DFT results

With r2SCANh, we obtain for Ba3W2O9 [R-3c] a calculated band gap of 4.8 eV.